Calculated properties

Compound & Space group & System & Method & Minimum eigenvalue of the acoustic tensor at 17.5% tensile strain [GPa] \\
\hline
GaN & P6₃mc & wurtzite, uniaxial tension along [101̄1], all other stress components relaxed & r2SCAN & 24.2 \\